Simulation summary

Within r²SCAN+rVV10, a shorted metal-ferroelectric-metal structure of Pca2_1 Hf0.5Zr0.5O2(001) with O-terminated IrO2(100) as top and bottom electrodes (4 cation planes thick, ordered alloy, rutile IrO2 strained to fit the film, abrupt single-domain model, polarization counted from cubic fluorite, polarity named as it started) (remark: not checked against measurements) is found to have a bulk value of the average out-of-plane cation–anion polar shift of 0.29 Å.

Within r²SCAN+rVV10, a shorted capacitor of wurtzite Al0.67Sc0.33N (0001) between Al(111) electrodes (8 cation planes thick, ordered alloy with zigzag chains of the rarer cation, fcc Al strained to fit the film, abrupt single-domain model, with 2/3 N added for each outermost cation at its top interface, polarized toward the top interface) (remark: not checked against measurements) is found to have a bulk value of the average out-of-plane cation–anion polar shift of 0.50 Å.

Within r²SCAN+rVV10, a short-circuited Pt(110)/wurtzite Al0.67Sc0.33N(0001)/Pt(110) capacitor (thickness 8 cation planes, cation-ordered alloy (zigzag chains of the less abundant cation), fcc-Pt strained in plane to the ferroelectric, atomically sharp interfaces, monodomain) (remark: not checked against measurements) is found to have a bulk value of the average out-of-plane cation–anion polar shift of 0.50 Å.

Within r²SCAN+rVV10, a short-circuited WN(0001)/Ga0.67Sc0.33N(0001)/WN(0001) capacitor with a wurtzite film and N-terminated electrodes (WN of NiAs structure type constrained to the film's in-plane cell, ordered alloy 8 cationic layers thick with minority cations along zigzag chains, one domain, sharp interfaces) (remark: not checked against measurements) is found to have a bulk value of the average out-of-plane cation–anion polar shift of 0.58 Å.

a shorted FeCAP made of (001)-oriented Pca21 ZrO2 and W(110) electrodes (monodomain film of 4 cation layers, body-centered cubic tungsten strained to match it, abrupt interfaces, cubic fluorite as the nonpolar reference) was studied in r²SCAN+rVV10 (remark: not checked against measurements), where its bulk value of the average out-of-plane cation–anion polar shift equals 0.29 Å.

Within r²SCAN+rVV10, a shorted metal-ferroelectric-metal structure of Pca2_1 ZrO2(001) with O-terminated IrO2(100) as top and bottom electrodes (8 cation planes thick, rutile IrO2 strained to fit the film, single domain, polarization counted from cubic fluorite, polarity named as it started) (remark: not checked against measurements) is found to have a bulk value of the average out-of-plane cation–anion polar shift of 0.29 Å.

Within r²SCAN+rVV10, a shorted capacitor of wurtzite GaN (0001) between N-ended TaN(111) electrodes (8 cation planes thick, rock-salt TaN strained to fit the film, abrupt single-domain model) (remark: not checked against measurements) is found to have a bulk value of the average out-of-plane cation–anion polar shift of 0.64 Å.

Within r²SCAN+rVV10, a shorted capacitor of tetragonal (P4mm) KNbO3 (001) between Ru-ended RuAl(001) electrodes (17 cation planes thick, ending in NbO2, CsCl-type RuAl strained to fit the film, abrupt single-domain model) (remark: not checked against measurements) is found to have a bulk value of the average out-of-plane cation–anion polar shift of 0.14 Å.

Within r²SCAN+rVV10, a shorted Hf0.5Zr0.5O2-based FeCAP (Pca21 phase, (001) orientation) with CoSi2(001) electrodes terminated by silicon (film: 16 cation layers of ordered alloy, electrodes: fluorite-type CoSi2 strained to film, model: abrupt and single-domain, polarization reference: cubic fluorite) (remark: not checked against measurements) is found to have a bulk value of the average out-of-plane cation–anion polar shift of 0.29 Å.

Within r²SCAN+rVV10, a shorted capacitor of wurtzite Al0.67Sc0.33N (0001) on Pt(111) and under Ti-ended TiN(111) (8 cation planes thick, ordered alloy with zigzag chains of the rarer cation, fcc Pt and rock-salt TiN strained to fit the film, abrupt single-domain model, polarized toward the top interface) (remark: not checked against measurements) is found to have a bulk value of the average out-of-plane cation–anion polar shift of 0.50 Å.

a shorted capacitor of wurtzite Al0.67Sc0.33N (0001) between Ru-ended RuAl(001) electrodes (8 cation planes thick, ordered alloy with zigzag chains of the rarer cation, CsCl-type RuAl strained to fit the film, abrupt single-domain model) was studied in r²SCAN+rVV10 (remark: not checked against measurements), where its bulk value of the average out-of-plane cation–anion polar shift equals 0.50 Å.

Within r²SCAN+rVV10, a short-circuited Mo(110)/wurtzite Al0.67Sc0.33N(0001)/Mo(110) capacitor (6-cation-plane alloy film, zigzag-chain minority-cation order, Mo (bcc) strained to match, abrupt contacts, single-domain state) (remark: not checked against measurements) is found to have a bulk value of the average out-of-plane cation–anion polar shift of 0.50 Å.

a shorted capacitor of tetragonal (P4mm) KNbO3 (001) between VN(001) electrodes (17 cation planes thick, ending in KO, rock-salt VN strained to fit the film, abrupt single-domain model, polarity named as it started) was studied in r²SCAN+rVV10 (remark: not checked against measurements), where its bulk value of the average out-of-plane cation–anion polar shift equals 0.14 Å.

Within r²SCAN+rVV10, a hexagonal wurtzite AlN(0001) slab between the N-terminated (111) surfaces of two TiN electrodes shorted together (single-domain film of 8 cation layers, sharp interfaces, rocksalt TiN electrodes strained to the film lattice) (remark: not checked against measurements) is found to have a bulk value of the average out-of-plane cation–anion polar shift of 0.59 Å.

t-KNbO3(001) (space group P4mm) between Ir-terminated IrAl(001) electrodes in short circuit (17 cation planes with KO outermost, IrAl (structure type CsCl) strained to the film's in-plane cell, sharp-interface monodomain model) was studied in r²SCAN+rVV10 (remark: not checked against measurements), where its bulk value of the average out-of-plane cation–anion polar shift equals 0.14 Å.

a CoAl(110)/Pca2_1-HfO2(001)/CoAl(110) heterostructure under short-circuit boundary conditions (single-domain film of 8 cation layers, sharp interfaces, CoAl (CsCl structure) strained to the film lattice, P relative to cubic fluorite) was studied in r²SCAN+rVV10 (remark: not checked against measurements), where its bulk value of the average out-of-plane cation–anion polar shift equals 0.29 Å.